First-principles data

[r2SCAN+rVV10] monoclinic AuGaMg2Pt in #15 (remark: doubtful: it includes the strain energy of another functional's geometry): ΔH_mix relative to Mg2Pt2Ga (Immm) and Mg2Au2Ga (Immm) = -6.878 meV per atom